First-principles data

* rhombohedral TaMo2Ni [R-3m]: PBEsol calculated band gap 0.00 eV